Boltzmann equation in r2SCAN+rVV10 run on B3 MgTe, temperature: 300 finished: average κ_L at room temperature (BTE, r2SCAN) = 15.37 W/(m K), lattice thermal conductivity along the least conductive direction at room temperature (dispersion-corrected r2SCAN) = 15.4 W/(m K), anisotropy factor κ_lat(max)/κ_lat(min) at room temperature from the BTE with the r2SCAN meta-GGA = 1.00, mean relative spectral width of the phonon modes at room temperature from Boltzmann transport theory at the r²SCAN level = 0.82 %, coherence fraction κ_C/(κ_P + κ_C) at room temperature from r2SCAN BTE calculations = 0.72 %
Boltzmann equation in r2SCAN run on AuInSnTe4 (I-4, No. 82), temperature: 300 finished: average κ_L at room temperature (BTE, r2SCAN) = 0.80 W/(m K), lattice thermal conductivity along the least conductive direction at room temperature (BTE, r2SCAN) = 0.70 W/(m K), anisotropy factor κ_lat(max)/κ_lat(min) at room temperature from the BTE with the r2SCAN meta-GGA = 1.23, mean relative spectral width of the phonon modes at room temperature from Boltzmann transport theory at the r²SCAN level = 3.34 %, coherence fraction κ_C/(κ_P + κ_C) at room temperature from r2SCAN BTE calculations = 6.49 %